We ran DFT-r2SCAN on BaTaO3 (Pm-3m) and found that its enthalpy of formation is -3.1 eV atom⁻¹.
We ran r2SCAN+rVV10 with HSE06 band edges on a silver(100) (Fm-3m)/lead zirconate (001) (Pbam) Schottky contact (remark: this method failed a lab check: a barrier's change between two metals on one substrate) and found that its n-SBH is 0.973 eV and its p-SBH is 2.56 eV.
We ran r2SCAN+rVV10 on aluminum(110) (Fm-3m) deposited on LaRu2(110) (Fd-3m), lattice match 4 and found that its separation work is 4.05 J/m2, its shortest interatomic distance across the interface is 2.39 Å and its work function of Al minus that of LaRu2 is 0.597 eV.
We ran r2SCAN+rVV10 with HSE06 band edges on rubidium hexachloroplatinate (110) (Fm-3m) grown on tin dioxide (110) (P42/mnm) and found that its valence band offset Ev(Rb2PtCl6) − Ev(SnO2) is 1.18 eV and its conduction band offset Ec(Rb2PtCl6) − Ec(SnO2) is 1.34 eV.
When the interface of Zn0.8125Mg0.1875O with Zn0.9375Mg0.0625O, strained to GaN (10−10) is calculated with HSE06 + SOC (remark: this method failed a lab check: barrier for holes), the valence band offset Ev(Mg0.1875Zn0.8125O) − Ev(Mg0.0625Zn0.9375O) is -0.0922 eV.
When cobalt aluminate (100) (Fd-3m) deposited on barium titanate (100) (P4mm) is calculated with r2SCAN+rVV10, the separation work is 2.17 J/m2, the shortest interatomic distance across the interface is 1.76 Å and the interface dipole (ID) is -0.0441 eV.
When the interface of germanium with Ge0.3125Si0.6875, strained to Si0.03125Ge0.96875 (001) is calculated with HSE06 + SOC, the conduction band offset Ec(Si0.6875Ge0.3125) − Ec(Ge) is -0.513 eV, the valence band offset Ev(Ge) − Ev(Si0.6875Ge0.3125) is 0.387 eV, the theoretical bandgap of Ge is 0.714 eV and the theoretical bandgap of Ge0.3125Si0.6875 is 0.589 eV.
We ran r2SCAN+rVV10 with HSE06 band edges on BaCu2O2(001) (I41/amd) grown on InGaP2(100) (P-4m2) [zincblende (110)], lattice match 2 and found that its valence band offset Ev(BaCu2O2) − Ev(InGaP2) is 0.00818 eV and its conduction band offset Ec(BaCu2O2) − Ec(InGaP2) is 0.812 eV.
When a ditantalum silicide (101) (I4/mcm)/magnesium tungstate (010) (P2/c) Schottky contact is calculated with r2SCAN+rVV10 with HSE06 band edges (remark: this method failed a lab check: a barrier's change between two metals on one substrate), the n-SBH is 0.359 eV and the p-SBH is 4.45 eV.
We ran r2SCAN+rVV10 with HSE06 band edges on Cmcm CsCuO(100) on P4/nmm NaMgAs(001) and found that its valence band offset Ev(CsCuO) − Ev(NaMgAs) is -0.748 eV and its conduction band offset Ec(CsCuO) − Ec(NaMgAs) is -0.317 eV.
We ran r2SCAN+rVV10 with HSE06 band edges on R-3c GaF3(10-14) on Cmc21 Sr2Nb2O7(010) and found that its valence band offset Ev(GaF3) − Ev(Sr2Nb2O7) is -2.46 eV and its conduction band offset Ec(GaF3) − Ec(Sr2Nb2O7) is 1.25 eV.
We ran r2SCAN+rVV10 on tungsten(100) (Pm-3n) deposited on PrMg(100) (Pm-3m) and found that its separation work is 3.17 J/m2, its shortest interatomic distance across the interface is 2.89 Å and its work function of W minus that of PrMg is 2.64 eV.
When an iron rhodium (111) (Pm-3m)/gallium germanium telluride (0001) (R-3m) Schottky contact is calculated with r2SCAN+rVV10 with HSE06 band edges (remark: this method failed a lab check: a barrier's change between two metals on one substrate), the n-SBH is 0.363 eV and the p-SBH is 0.441 eV.
When a vertical PtSeTe/hafnium nitride chloride heterostructure of monolayers is calculated with r2SCAN+rVV10 with HSE06 band edges (remark: this method failed a lab check: barrier for holes), the valence band offset Ev(HfNCl) − Ev(PtSeTe) is -2.68 eV.
We ran r2SCAN+rVV10 with HSE06 band edges on Pbam PbZrO3(011) on I4/mcm BaTe2(101) and found that its valence band offset Ev(PbZrO3) − Ev(BaTe2) is -1.56 eV and its conduction band offset Ec(PbZrO3) − Ec(BaTe2) is 0.894 eV.
We ran r2SCAN+rVV10 on Ti8C5(0001) (R-3m) deposited on bismuth selenide (0001) (R-3m) (remark: this method failed a lab check: work of separation) and found that its separation work is 3.02 J/m2.